First-principles data

Nb₂O₅ in non-crystalline form, reaction Nb-O + CH3OH → Nb-OCH3 + H-O of one molecule with one Nb-O bond, for one 1.8 Å bond taken because it yields a low product, with the molecule placed alongside but not yet reacted, the attacked Nb being bonded to 5 O and the leaving O to 2 Nb at an angle of 142° to that bond | r2SCAN+rVV10 (remark: a learned potential made the glass; other bonds change too) | distance from the attacked Nb to the leaving O 1.91 Å | distance from the attacked Nb to the molecule's O 2.28 Å | distance from the molecule's O to the transferred H 1.05 Å | distance from the leaving O to the transferred H 2.53 Å